Compound; Symmetry; Case; Functional; Result
ordered Cs0.5Li0.5I; P4/nmm; uniaxially strained by -1.5% along [001]; GAM; "strain energy 0.850 meV/atom; longitudinal stress in uniaxial tension (+) or compression (−) -0.323 GPa"
GaAl2N2P; P3m1; -1.5% uniaxial strain along [11-20]; DFT-PBEsol; "total EPC strength λ 0.298; electronic mean free path at T = 300 K 13.85 nm"
Ni2 Ru3; Cmmm; -; AM05; mean density of states in a window of roughly ±0.2 eV centred on E_F 1.307 states/eV per atom
Al2 Na2 Po3 Te1; Fmm2; -; PET-MAD-S 1.6 (machine-learned potential); "v_t (polycrystal) 1.243 km/s; Debye temperature from elastic constants 131.6 K"